compound & space group & measured & theory & remark & result \\
\hline
Zn$_{3}$Fe$_{2}$GeS$_{8}$ & #114 & - & r²SCAN & - & V/N 20.6 Å3/atom \\
YCo$_{4}$Al$_{8}$ & #139 & - & r²SCAN & - & bulk modulus K 126 GPa \\
B3 lithium chloride & - & LiCl (Fm-3m): bulk modulus = 31.53 GPa (298 K, adiabatic) & r2SCAN+rVV10 & - & bulk modulus K 28 GPa \\
TaCo$_{2}$As$_{3}$ & #174 & - & r2SCAN+rVV10 & - & calculated bandgap 0.00 eV \\
Rb$_{2}$LiSc$_{3}$S$_{6}$ & #164 & - & derived from the RPA on formation and cohesion (on r2SCAN's orbitals) & - & gravimetric heat of formation (RPA, exothermic positive) 4.597 kJ/g \\
PbCuO2 & Imma & - & r²SCAN & - & net spin moment 0.00 μ_B/atom \\
TaPtTe$_{3}$ & #12 & - & r2SCAN+rVV10 & - & V/N 25.7 Å3/atom \\
Mg2V3S5 & C2/m & - & HSE06, on the structure from r2SCAN, of the electrons alone, at long wavelengths & - & n 2.522; double refraction 0.038 \\
W$_{3}$Se$_{2}$S$_{14}$(001) slab & #1 & - & r2SCAN+D4 & - & surface formation energy 0.11 J/m² \\
Cu7O6 & P2/m & - & r²SCAN & - & formation enthalpy -0.67 eV atom⁻¹ \\
Ca$_{3}$Ga$_{3}$As$_{4}$ & #164 & - & r²SCAN & - & V/N 23.3 Å3/atom \\
CuHfSnO$_{5}$ & #19 & - & r2SCAN+rVV10 & - & V/N 12.0 Å3/atom \\
CaScCH & P63mc & - & r²SCAN & - & calculated density 2.55 g cm⁻³; cohesive energy 4.48 eV atom⁻¹ \\
orpiment (arsenic trisulfide) & - & density = 3.43 g/cm³ (orpiment, 298 K); As2S3 (phase not stated): cohesive energy = 3.32 eV per atom (heats of formation) & r2SCAN+rVV10 & - & calculated density 3.46 g cm⁻³; formation energy with respect to competing phases -27 meV/atom; cohesive energy 3.24 eV atom⁻¹ \\
zinc silicate-II & - & - & HSE & - & Young's modulus calculated with HSE06 136 GPa; G$_{HSE06}$ 51 GPa; bulk modulus 146 GPa \\
CuHfTaTe$_{5}$ & #12 & - & r2SCAN+rVV10 & - & V/N 28.7 Å3/atom \\
ZrNb$_{3}$Mn$_{8}$(11$\bar{2}$) slab & #8 & - & r²SCAN & - & surface formation energy 2.45 J/m² \\
Ca$_{2}$MnAl$_{3}$(10$\bar{1}$1) slab & #166 & - & r²SCAN & - & surface formation energy 1.03 J/m² \\
Ti$_{4}$Mn$_{4}$N & #166 & - & GGA-PBEsol & the magnetic order is undecided & maximum atomic magnetic moment μ$_{max}$ 0.81 μ_B; μ_0M_s 0.17 T; Fermi-level spin polarization magnitude 38 %; E(lowest non-FM order) − E(FM) 0.0 meV per magnetic atom \\
NiZr$_{2}$O$_{5}$ & #65 & - & r2SCAN+U & - & maximum atomic magnetic moment μ$_{max}$ 1.65 μ_B; μ_0M_s 0.00 T; E(lowest non-FM order) − E(FM) -103 meV per magnetic atom \\
Fe$_{2}$OCl$_{4}$ & #36 & - & r2SCAN+U+rVV10 & - & formation enthalpy -1.13 eV atom⁻¹ \\
Mg$_{2}$Cr$_{2}$S$_{5}$ & #12 & - & r2SCAN+rVV10 & - & calculated density 3.24 g cm⁻³; formation energy with respect to competing phases 28 meV/atom; cohesive energy 4.27 eV atom⁻¹ \\
Mn2GeSe5 & P-1 & - & r2SCAN+rVV10 & - & calculated smallest valence-to-conduction band separation at the same k-point 0.35 eV \\
La$_{2}$PNSe$_{4}$ & #67 & - & r2SCAN+rVV10 & the magnetic order is undecided & maximum atomic magnetic moment μ$_{max}$ 0.06 μ_B; μ_0M_s 0.02 T; Fermi-level spin polarization magnitude 8 %; E(lowest non-FM order) − E(FM) 1 meV per magnetic atom \\
BaMgVF$_{6}$ & #4 & - & r2SCAN+U & - & net spin moment 0.00 μ_B/atom \\
Li$_{4}$Ba$_{4}$ScB$_{30}$ & #83 & - & r²SCAN & - & calculated density 3.95 g cm⁻³; formation energy with respect to competing phases 111 meV/atom; cohesive energy 5.61 eV atom⁻¹; N(E$_{F}$) 0.08 per eV per atom \\
BaAu$_{2}$SiS$_{4}$ & #20 & - & r²SCAN & - & net spin moment 0.00 μ_B/atom \\
Ba2CuTe3 & Pnma & - & r²SCAN & - & formation enthalpy -1.38 eV atom⁻¹ \\
defect chalcopyrite zinc gallium telluride & - & - & AFQMC on cohesion (against r2SCAN+rVV10) & - & AFQMC correction to E$_{coh}$ -0.12 eV atom⁻¹ \\
RuReO$_{4}$ & #113 & - & r²SCAN & - & calculated density 9.11 g cm⁻³; formation energy with respect to competing phases 78 meV/atom; cohesive energy 5.60 eV atom⁻¹; N(E$_{F}$) 0.32 per eV per atom \\
MgFe$_{2}$Ni$_{3}$Sb$_{3}$ & #186 & - & r²SCAN & the magnetic order is undecided & net spin moment 0.88 μ_B/atom \\
Li$_{5}$Sc$_{6}$Cu$_{6}$BeGa$_{4}$Al & #1 & - & r²SCAN & - & V/N 15.0 Å3/atom \\